Computed values

single Cu atom adsorbed at the B step edge (triangular microfacet) of Ir(111) / transition-state theory on r²SCAN+rVV10 (remark: this method missed its lab check on barriers; the program warned about an electronic state) / terrace hopping rate per path at 25 °C 3e+09 s⁻¹ / terrace hopping rate per path at 100 °C 1.1e+10 s⁻¹ / terrace hopping rate per path at 250 °C 5.2e+10 s⁻¹
single Mo atom adsorbed at the B step edge (triangular microfacet) of Cu(111) / transition-state theory on PBEsol with r²SCAN+rVV10's prefactor (remark: the same calculation in r2SCAN+rVV10 missed its lab check on barriers; the adatom is metastable, as it's lower once it enters or rearranges the surface; only a scale, as the barrier is under 3 kT) / terrace hopping rate per path at 25 °C 3.5e+11 s⁻¹ / terrace hopping rate per path at 100 °C 4.2e+11 s⁻¹ / terrace hopping rate per path at 250 °C 5.1e+11 s⁻¹ / terrace hopping rate per path at 400 °C 5.8e+11 s⁻¹
a single Mo adatom at a close-packed step, with Ta in every second site of its edge, of Mo(110) / transition-state theory on r²SCAN+rVV10 (remark: this method missed its lab check on barriers; the slab's magnetism may be an artefact; the added element's arrangement is assumed) / terrace hopping rate per path at 25 °C 1.6 s⁻¹ / terrace hopping rate per path at 100 °C 430 s⁻¹ / terrace hopping rate per path at 250 °C 260000 s⁻¹ / terrace hopping rate per path at 400 °C 9e+06 s⁻¹
one Mo adatom at the A step of Rh(111), the step with a square microfacet / transition-state theory on r²SCAN+rVV10 with PBEsol's prefactor (remark: this method missed its lab check on barriers; the adatom is metastable, as it's lower once it enters or rearranges the surface; the slab's magnetism may be an artefact) / terrace hopping rate per path at 25 °C 140000 s⁻¹ / terrace hopping rate per path at 100 °C 4.3e+06 s⁻¹ / terrace hopping rate per path at 250 °C 2.2e+08 s⁻¹ / terrace hopping rate per path at 400 °C 1.9e+09 s⁻¹